Simulation summary

compound; space group; method; volume [Å³/atom]
orthorhombic ordered Cd0.75Zn0.25Se; Amm2; PET-OMAD-S+D3(BJ) (machine-learned potential); 25.8